Crystal; Symmetry; Case; Method; Remark; Result
elementary step CH2CHCH2* → CH2CH* + CH2* on CoSi(100) with mixed Co/Si termination; -; -; rev-vdW-DF2; the barrier may be too low, as DFT didn't follow the whole path; "C-C distance in the transition state (breaking bond) 2.31 Å; magnitude of the transition state's imaginary frequency (rigid slab) 157 cm-1; net Bader charge on the adsorbate in the transition state -1.10 e; zero-point correction to the forward barrier -0.11 eV"
bare TiN(100) slab; -; "reaction Ru(chd)(CO)3 → C9H7O3Ru* + H* (by C-H scission, on the surface's metal atoms; Ru(chd)(CO)3 = tricarbonyl(1,3-cyclohexadiene)ruthenium) at a full inhibitor layer of bis(dimethylamino)dimethylsilane (bound by SiMe2(NMe2)2 → SiC4H12N* + C2H6N*; 1.1 per nm²), less one molecule per cell,, in-plane cell area 1.78 nm², pressure of the gas 10 Pa"; transition-state theory on rev-vdW-DF2//r²SCAN+rVV10; "not checked against measurements; assumes that the H is carried off; no saddle was found; other bonds change too; the products lie above the transition state; with estimated vibrations"; "log10 of the net rate per site in s⁻¹, ignoring competing reactions (150 °C) -0.4; log10 of the net rate per site in s⁻¹, ignoring competing reactions (250 °C) -0.5; log10 of the net rate per site in s⁻¹, ignoring competing reactions (350 °C) -0.6"
OH-terminated α-cristobalite SiO2(101), 4.9 single SiOH/nm²; -; "reaction O-SiH2I* + NH3 → O-SiH2(NH2)* + HI (co-reactant's ligand exchange; following O-H* + SiH2I2 → O-SiH2I* + HI; the grafted Si is bonded to one O of the surface), 1.63 nm² slab cell"; RPBE//r²SCAN+rVV10; not checked against measurements; "adsorption energy before reaction (negative if bound) -0.33 eV; reaction energy (from the separated reactants to the separated products) 0.12 eV; reaction energy (from the separated reactants to the adsorbed products, before desorption) 0.12 eV; desorption energy of the gaseous product 0.00 eV"
Al3Nb; I4/mmm; jump of one host Nb atom into a neighboring Nb vacancy, 3.83 Å jump with fractional vector -1, 0, 0, D022 structure; RPBE; "not checked against measurements; another atom leaves its site on the way"; energy barrier 6.90 eV
the gas-phase dissociative ionization e⁻ + HfF4(NH3) → HfF4⁺ + NH3 + 2 e⁻; -; -; PBE0-D3(BJ)//ωB97X-D3(BJ); not checked against measurements; thermochemical threshold energy at 0 K 14.85 eV
CH3OH(ads) on Al-terminated CuAl2(001), θ phase; -; -; r²SCAN+rVV10//rev-vdW-DF2; the same calculation in rev-vdW-DF2 missed its lab check on binding energies; "harmonic free energy of adsorption at 10 Pa (200 °C) 0.29 eV; harmonic free energy of adsorption at 10 Pa (300 °C) 0.53 eV; harmonic free energy of adsorption at 10 Pa (400 °C) 0.77 eV"
InGaZnO4 in the amorphous state; -; "O atom (bonded to 2 Ga and 1 Zn; 3.00 Å from the defect) at interstitial H (charge -1; as H on metal; nearest metals Ga at 1.7 Å, Zn at 1.7 Å, Zn at 2.8 Å, Ga at 3.1 Å and Zn at 3.2 Å)"; DFT-r2SCAN; "such values missed their lab check; a learned potential made the glass; usually not the lowest form at this charge; the sign means little, as η is near 1"; "quadrupole coupling C_Q of ¹⁷O -2.74 MHz; field-gradient asymmetry η 0.93"
adsorbate-free Ru (0001) facet; -; "C atom (bonded to F and 2 C, and to Ru of the surface; C-F 1.38 Å, C-C 1.47 to 1.50 Å, C-surface Ru 2.15 Å) of intact adsorbed hexafluorobutadiene, at a coverage of 0.99/nm²"; RPBE ΔSCF on r²SCAN+rVV10 geometries; not checked against measurements; core-level C 1s binding-energy shift (relative to C bonded to 2 C and F in gaseous C4F6, after adding the adsorbate-free surface's work function) -3.47 eV
gas-phase reaction HF + cyclo[OSiH2OSiH2OSiH2] → HOSiH2OSiH2OSiH2F; -; "second reactant: a molecular model of a siloxane ring of three Si; surface modeled: silica"; PW6B95-D3(BJ)//ωB97X-D3(BJ); not checked against measurements; activation enthalpy at 298 K (from separated reactants, singlet path) 62.5 kJ/mol
amorphous Al2O3 with 7.2 OH per nm²; -; "reaction [C6H5N]H* + AlMe3 → [C6H5N]AlMe2* + CH4 (AlMe3 = trimethylaluminium) at a full inhibitor layer of aniline (bound by aniline + OH* → C6H6N* + H2O; 4.5 per nm²), less one molecule per cell,, 1.11 nm² cell, gas at 10 Pa"; transition-state theory on ωB97M-V//r²SCAN+rVV10; "not checked against measurements; one patch of a glass that a learned potential made; the slab has a lower form; with estimated vibrations"; "log10 of the net rate per site in s⁻¹, ignoring competing reactions (150 °C) -3.4; log10 of the net rate per site in s⁻¹, ignoring competing reactions (250 °C) -2.8; log10 of the net rate per site in s⁻¹, ignoring competing reactions (350 °C) -2.7"
C at the coincidence interface of Rh(111) with Si-terminated 3C-SiC(111); -; one solute atom per 0.75 nm², matched at 4:3 surface cells, rotated by 30°, SiC strained by 0.7% and 0.7%; RPBE; "the same calculation in r2SCAN missed its lab check; an idealized interface, with no sites tried inside the SiC; the conductor would break within itself first; includes a transfer of charge that parted faces wouldn't have"; Rice-Wang change in the work of separation per solute atom (negative if embrittling) (solute on the SiC fracture surface) -0.02 eV
diamond cubic silicon; -; C substitutional complexed with a Pt substitutional, charge -1, spin 1/2, about Cs symmetry, nucleus: Si with 3 Si at 2.37 Å and 1 Pt at 2.40 Å, 2.4 Å from the atom with the most spin; DD-PBE0 on HSE06 geometries; "rough, as it's sensitive to the k-mesh; the isotropic part lacks core polarization"; "isotropic ²⁹Si hyperfine coupling a -159 MHz; axial ²⁹Si hyperfine coupling b (A∥ = a + 2b) -17.6 MHz"
gaseous SiF2; -; name: silicon difluoride; r²SCAN-D4//ωB97X-D3(BJ); this method's mean absolute error is over its lab check's limit; "vertical ionization energy 10.84 eV; adiabatic electron affinity 0.50 eV"
clean C54 TiSi2(001) surface; -; "C atom (in C3H9Si; bonded to 3 H and Si, and to Ti of the surface) of reacted SiHMe3 (split into C3H9Si (on Si and Ti) and H (on Si and Ti)), at a coverage of 0.64/nm²"; r²SCAN on r²SCAN+rVV10 geometries; "the thin slab distorts; the surface is metastable, as it has a lower form; other products may be lower"; "Bader charge of C (ground state) -0.84 e; Bader charge of C (with the core hole, counting its charge) -1.46 e; adsorbate's gain of Bader electrons with the core hole (which overstates the charge transfer) 0.61"
bare RuAl(110); -; "C atom (in CH3; bonded to 3 H, and to 2 Ru of the surface) of reacted GaMe3 (split into CH3Ga (on Ru), CH3 (on Ru) and CH3 (on Al and Ru)), coverage 1.00 per nm²"; r²SCAN on r²SCAN+rVV10 geometries; other products may be lower; "Bader charge of C (ground state) -0.37 e; Bader charge of C (with the core hole, counting its charge) -1.14 e; adsorbate's gain of Bader electrons with the core hole (which overstates the charge transfer) 0.74"
amorphous Ta2O5 with 4.7 OH per nm²; -; trichloro(cyclopentadienyl)hafnium adsorbed, 1.27 nm² cell, gas at 10 Pa; transition-state theory on r²SCAN+rVV10; "not checked against measurements; includes a surface proton's move; one patch of a glass that a learned potential made; the slab has a lower form"; log10 of the equilibrium fractional coverage by the intact molecule, ignoring reactions (250 °C) 0.0